Within r²SCAN, orthorhombic barium germanate is found to have a volume of 17.1 Å³ per atom.
Within r²SCAN, Zr<sub>4</sub>Co<sub>7</sub>Si<sub>6</sub> (space group Im-3m) is found to have an energy of formation of -0.71 eV per atom.
A (001) slab of LaBi<sub>2</sub>O<sub>4</sub>Cl (space group P4/mmm) was studied in r²SCAN, where its ionization potential equals 7.01 eV.
Sc2CoRu (space group Fm-3m) was studied in r²SCAN, where its energy of formation equals -0.43 eV per atom.